Computed values

| compound | space group | functional | formation energy [eV per atom] |
|---|---|---|---|
| Nb2Ag | I4/mcm | r²SCAN | 0.47 |